Zn,O-codoped wurtzite GaN with 8.33% of the cation sites occupied by Zn and 8.33% of the anion sites by O, fully relaxed, single Ga$_{44}$Zn$_{4}$N$_{44}$O$_{4}$ SQS | PBEsol (remark: not checked against measurements) | electromechanical coupling kt²: 1.6 %
SiH(SiH$_{3}$)(OH)-SiH$_{3}$ + CH3CO3H reaction (aqueous Si-Si oxidation, cluster model of Si), reactants plus 3 explicit H2O, etchant conc. 1 M, multistep oxidative route | PBE0-D3(BJ)/SMD//B3LYP-D4 (remark: this method missed its lab check) | Gibbs energy barrier at 25 °C (largest rise from the reactants or any minimum reached first): 75.3 kJ/mol | log10 of the Eyring rate per bond in s⁻¹ (25 °C, 1 mol/L of etchant): -0.4